Simulation summary

- Si(110) with adsorbed H covering the rest of the surface, those unreacted Si-H bonds that were held in place (9 per cell) around the step SiH3* → SiH* + H2(g) (at two bonded surface atoms (Si-SiH3 and Si-H)), A_cell = 1.3 nm²: finite-field PBEsol (remark: not checked against measurements; each bond is taken as a local mode) summed IR stretch intensity (before the step, E ⊥ surface) 56 km/mol
- low-cristobalite SiO2(101) (single-silanol coverage: 4.9 nm⁻²), those unreacted O-H bonds that were held in place (2 per cell) around the step O-SiMe3* + Si2Cl6 → O-Si(SiCl3)Cl2* + SiMe3Cl (earlier: SiMe3(NMe2) binds at O-H and loses NMe2 as HNMe2; SiCl3 = trichlorosilyl), A_cell = 1.6 nm²: finite-field PBEsol (remark: not checked against measurements; each bond is taken as a local mode) summed IR stretch intensity (before the step, E ⊥ surface) 14 km/mol